- hexagonal Co₂Ta₉S₆ in P6̄2m, hexagonal, neutral S-site vacancy, Wyck. 3f, frac. coords [0.7, 0, 0], S-rich regime: r2SCAN formation energy 3.1 eV
- double perovskite Ba₂CoWO₆, (100) facet, terminated by half a layer of Ba, with O beneath: r²SCAN+U magnetization integrated within the sphere around each topmost Co atom 2.54 Bohr magnetons
- Mg₂.₈₃₃Sn₀.₁₆₇N₂ in Ia3̄, cubic, disordered solid solution: r2SCAN (remark: The cell didn't keep the structure that is given, since the atoms of one kind of site moved 0.27 Å together, so its values are those of a distorted form) mixing enthalpy 35.0 meV atom⁻¹, Ω (regular solution model) 1.113 eV per shared site, theoretical density 3.08 g/cm³, relative volume deviation from Vegard's law 0.1 %
- orthorhombic barium uranate in Pbcm, orthorhombic, (010) facet, terminated by 2 O, with O beneath, from the bulk band edges: r2SCAN CBM depth below vacuum 3.3 eV
- rhombohedral SrZr₄(PO₄)₆ in R3̄, rhombohedral, Al on the Zr site, 6c position, (x, y, z) = (0, 0, 0.15), growth chemical potentials minimizing the defect's E_form: r²SCAN with HSE06 band edges (remark: further charges may be stable) formation energy with the Fermi level at midgap 0.21 eV
- M'-lutetium tantalate in P2/c, monoclinic, Ta on the Lu site, at the defect's most favorable μ limit: r²SCAN with HSE06 band edges energy of formation for net charge +2 with the electron chemical potential at the VBM -7.08 eV, energy of formation for net charge +1 with the electron chemical potential at the VBM -3.00 eV, energy of formation for net charge 0 with the electron chemical potential at the VBM 1.86 eV, energy of formation for net charge -1 with the electron chemical potential at the VBM 6.85 eV, energy of formation for net charge -2 with the electron chemical potential at the VBM 11.98 eV, energy of formation for net charge -3 with the electron chemical potential at the VBM 17.53 eV
- tetragonal La₂MgZn₄Ga₃ in P4̄m2, tetragonal, (001) facet, terminated by half a layer of Zn, with La beneath and, on the other side, terminated by half a layer of Zn, with MgGa beneath: r2SCAN mean surface energy γ 1.19 J m⁻², isotropic part of the mean tensile surface stress 0.3 N/m
- beta-gallium(III) oxide in C2/m, monoclinic, S on the O site neighboring F on the O site: HSE06 (3+/1+) thermodynamic transition level above the valence band edge 1.25 eV, (3+/1+) thermodynamic transition level below the conduction band edge 2.94 eV